PBE0-D3(BJ)//ωB97X-D3(BJ) run on the reactant complex of the gas-phase protolysis WHCp2F + HF → WCp2F2 + H2, singlet (remark: not checked against measurements) finished: enthalpy at 298 K relative to the separated reactants = -60.5 kJ/mol
rev-vdW-DF2//r2SCAN+rVV10 run on Pd(111) + 1.3 O/nm² (adsorbed on the bare surface), reaction 1/2 O2(g) → O(surface), 0.79 nm² surface cell (remark: r2SCAN+rVV10 missed its lab check; its electronic state is in doubt; r2SCAN+rVV10's magnetism here may be an artefact) finished: mean reaction energy (from zero up to this coverage) = -1.40 eV
r2SCAN+rVV10 run on BCl3 on the bare 4H-SiC(11-20) surface, coverage 0.93 × 10¹⁴ cm⁻², molecular state (remark: at best metastable, as a reacted form is lower in r2SCAN+rVV10) finished: deformation energy of the surface = 0.63 eV, deformation energy of the adsorbate = 2.91 eV, interaction energy of the deformed adsorbate and surface = -6.74 eV, nonlocal dispersion term of the adsorption energy = -0.43 eV, zero-point energy change on adsorption = 0.03 eV, highest harmonic wavenumber of the adsorbate = 999 cm-1
ωB97X-D3(BJ) run on the reactant complex of the gas-phase protolysis CoCl2 + H2O2 → Co(OOH)Cl + HCl, quartet finished: entropy at 298 K and 1 bar relative to the separated reactants = -127.4 J/(mol K), total Hirshfeld charge on the first reactant's atoms = -0.15 e, net spin population on the first reactant's atoms = 2.94
HSE06 on r2SCAN geometries run on Si (Fd-3m), substitutional Ag on the Si site at the 30° Shockley partial dislocation, Burgers vector 1/6⟨112⟩, line along ⟨110⟩, glide plane (111), core structure: glide set, with its core atoms paired along the line, one defect per 15.4 Å of line (remark: not checked against measurements) finished: most stable charge state (at the core, Fermi level at mid-gap) = -1 e, most stable charge state (in the bulk, Fermi level at mid-gap) = 0.00 e, transition level above the bulk valence band (+1/0, at the core) = 0.22 eV, transition level above the bulk valence band (0/-1, at the core) = 0.52 eV, transition level above the bulk valence band (+1/0, in the bulk) = 0.16 eV, transition level above the bulk valence band (0/-1, in the bulk) = 0.78 eV
PBEsol on HSE06 geometries run on alpha-Al2O3 (R-3c), Ru(Al) defect, charge -2, spin 1/2, about C1 symmetry, nucleus: O with 4 Al at 1.79 to 2.09 Å, 4.31 Å from the atom with the most spin (remark: this charge is never the stable one) finished: isotropic ¹⁷O hyperfine coupling a = -12.7 MHz, axial ¹⁷O hyperfine coupling b (A∥ = a + 2b) = -0.49 MHz, quadrupole coupling eQVzz/h of ¹⁷O = -2.11 MHz, net spin on the atom (in its Voronoi cell) = 0.005 electrons
PBEsol ΔSCF on HSE06 geometries run on a-Al2O3/a-InGaZn4O7 stack, O atom (bonded to 2 Al at 1.79 to 1.80 Å and 1 Zn at 1.92 Å; bonded to the added Zn; 2.4 Å into the amorphous Al2O3 from the interface) at Zn on Al's site (charge -1; 2.1 Å into the amorphous Al2O3 from the interface) in a stack (remark: atoms' shifts narrowly missed their lab check; one small model of the interface) finished: core-level O 1s binding-energy shift (relative to the same atom without the defect) = -0.91 eV, initial-state part of the O 1s shift (relative to the same atom without the defect) = -0.60 eV, final-state (screening) part of the O 1s shift (relative to the same atom without the defect) = -0.31 eV
DFT-r2SCAN run on Al-substituted Hf site at the (011) twin boundary of monoclinic-phase HfO2, Hf-site substitution at 0.4 Å from the boundary plane, charge -1, 1.13 nm² per solute atom (remark: not checked against measurements; no finite-size charge correction; the two grains differ in potential) finished: segregation energy from a substitutional site in bulk HfO2 (negative if bound) = -1.03 eV